Simulation summary

HSE06 hybrid DFT gives a F substitutional on O in monoclinic zirconium dioxide (P21/c) (charge 0, spin 1/2, on the O site with 3 Zr at a mean 2.09 Å, about C1 symmetry, nucleus: Zr with 7 O at 2.07 to 2.29 Å, 3.32 Å from the atom with the most spin) (remark: hardly checked against measurements for such a metal; much of the isotropic part may be the PAW potential's error; the isotropic part is numerically unsure by about 3 MHz; the orbital term is left out, and may be large; the isotropic part lacks core polarization) an isotropic ⁹¹Zr hyperfine coupling a of 12.9 MHz.